DFT results

compound; space group; system; theory; remark; result
silicon (Si); P63/mmc; four-layer cubic inclusion on (0001), both interfaces combined, period 57 Å; TASK on r2SCAN geometries; "not checked against measurements; a shift away from the gap comes only from the repetition"; "calculated narrowing of the energy gap E_g -0.028 eV; VBM shift relative to the perfect crystal -0.024 eV; conduction-band-edge shift with respect to the defect-free crystal, ΔE_CBM 0.003 eV"
monoclinic HfO2; P21/c; interstitial Ni, charge -1, spin 1/2, about C1 symmetry, nucleus: Hf with 7 O at 2.10 to 2.26 Å and 1 Ni at 2.71 Å, 2.71 Å from the atom with the most spin; PBEsol on HSE06 geometries; this charge is never the stable one; spin-up minus spin-down electron count in the atom's Voronoi cell 0.038 electrons
amorphous indium gallium zinc oxide with an atomic ratio of In:Ga:Zn = 3:1:2; -; O atom (bonded to 2 In, 1 Ga and 1 Zn at 1.85 to 2.31 Å), defect-free, melt-quenched sample 2; r2SCAN meta-GGA; "such values missed their lab check; a learned potential made the glass"; "nuclear quadrupole coupling constant C_Q of ¹⁷O 2.44 MHz; electric-field-gradient (EFG) asymmetry η 0.44"
OH-terminated 4H-SiC(0001) (one OH per surface Si atom); -; etch step (*C)3Si(OH) + H2O(g) + H2O(g) → (*C)2Si(OH)2 + *CH + H2O(g) (H2O breaking the Si-C back bond, with a second H2O as the proton's relay), 0.98 nm² supercell; r2SCAN+rVV10; "on the hexagonally stacked one of this polytype's two terraces; the saddle covers only a later part of the step"; "ZPE(TS) − ZPE(adsorbed reactant) -0.12 eV; zero-point vibrational energy (ZPVE) contribution to the transition state energy relative to isolated reactants 0.11 eV"
Ge-H bond oxidation by aqueous HO2⁻ (SiGe cluster model GeH2(SiH3)-H); -; 3 additional explicit water molecules, 1 M etchant, single-step oxidation; r2SCAN-D4/SMD//B3LYP-D4; "this method missed its lab check; B3LYP-D4 and ωB97M-V disagree, so the saddle may be misplaced; ωB97M-V's barriers for Ge and SiGe are far above those from measured etch rates"; "ΔG‡(25 °C, largest rise from reactants or any earlier minimum) 81.8 kJ mol⁻¹; log10 of the Eyring rate constant per bond (s⁻¹) at 25 °C and 1 M etchant -1.5"
amorphous Al2O3 with 7.2 OH per nm²; -; reaction O-H* + SiMe2(tBu)(NMe2) → O-SiMe2(tBu)* + HNMe2 (SiMe2(tBu)(NMe2) = (tert-butyl)(dimethylamino)dimethylsilane), 1.11 nm² cell, gas at 10 Pa; transition-state theory on ωB97M-V//r2SCAN+rVV10; "r2SCAN+rVV10 missed its lab check on sticking probabilities; one patch of a glass that a learned potential made; the saddle may be that of another motion; the slab has a lower form"; "Arrhenius parameter E_a for the rate constant from the adsorbed state at 250 °C 1.26 eV; decadic logarithm of the rate coefficient in s⁻¹ for reaction out of the adsorbed state at 250 °C -1.1; log10 of the backward rate constant (s⁻¹) at 250 °C -5.4; log10 of the reaction probability at 250 °C -10.6"
α-cristobalite SiO2(101) with OSiMe3 and OH coverages of 2.4 and 2.4 nm⁻²; -; "surface Si atom (bonded to O and 2 C, and to O of the adsorbate; 1.3 Å below the adsorbate-free surface's top heavy atom) beside reacted CO2 (turned into C2H3O2 (with CH3 from the slab, on Si)), at a coverage of 0.61/nm²"; r2SCAN on r2SCAN+rVV10 geometries; "one of several forms of this termination; other products may be lower"; "atoms-in-molecules (AIM) charge on Si in the ground state 2.99 e; net Bader charge of the core-ionized silicon atom, core-hole charge included 2.53 e"
amorphous Ga-Zn-O with Ga:Zn = 1:5; -; "Zn atom (bonded to 4 O; 3.24 Å from the defect) at interstitial H (charge -1; as H on metal; nearest metals Zn at 1.6 Å, Zn at 1.7 Å, Zn at 3.2 Å, Zn at 3.2 Å and Zn at 3.2 Å)"; HSE06 on r2SCAN geometries; "such values missed their lab check; a learned potential made the glass; usually not the lowest form at this charge"; ⁶⁷Zn quadrupolar coupling constant C_Q -25.8 MHz
pristine Ru(0001); -; "HfCl4 adsorbed on a full inhibitor layer of hexanethiol (bound by HexSH → C6H13S* + ½ H2; 5.7 per nm²), less one molecule per cell,, supercell area 1.57 nm², p_gas = 10 Pa"; transition-state theory on optB88-vdW//r2SCAN+rVV10; "not checked against measurements; with estimated vibrations"; log10 θ_mol,eq (fractional, non-reactive) at 250 °C -6.9
gas-phase reaction Ga(Me-amd)3 + H2O → Ga(OH)(Me-amd)2 + HMe-amd; -; Me-amd: N,N'-dimethylacetamidinato; transition-state theory on r2SCAN-D4//PBE0-D3(BJ); "not checked against measurements; the saddle lies below the separated products; the reactants first form a complex; the barrier from the reactants' complex may be much higher"; "log10 k_eff (s⁻¹) per molecule at 100 Pa co-reactant pressure and 200 °C 5.8; log10 k_eff (s⁻¹) per molecule at 100 Pa co-reactant pressure and 300 °C 4.9; log10 k_eff (s⁻¹) per molecule at 100 Pa co-reactant pressure and 400 °C 4.2"
gas-phase ion-pair formation e⁻ + Mo(NtBu)Cl → MoCl⁻ + NtBu⁺ (rearranged) + e⁻; -; -; PBE0-D3(BJ)//ωB97X-D3(BJ); "not checked against measurements; a ground state's spin is unsure"; thermochemical threshold at 0 K 9.27 eV
an O vacancy with added NH near the interface of amorphous SiO2 on amorphous InGaZnO4 (model 2); -; 1.3 Å into the amorphous InGaZnO4 from interface 2; HSE06 hybrid DFT; "one site in one model; this method missed its lab check"; isotropic 14N hyperfine splitting constant of the atom bearing the most spin density, in the +1 charge state 25.5 MHz